First-principles data

crystal & theory & remark & result \\
\hline
amorphous Si$_{0.64}$N$_{0.36}$ (density 2.550 g/cm³) & r²SCAN+rVV10 & a learned potential made the glass; this method failed its lab check; its conductivities tend to be low & k$_{AF}$ (T = 300 K) 0.912 W/m·K; α(300 K) 0.500 mm²/s \\
amorphous Si$_{0.8}$Al$_{0.2}$O$_x$N$_y$ (N/(N+O) = 0.48) & r²SCAN+rVV10 & a learned potential made the glass & specific mass 2.85 g/cm³ \\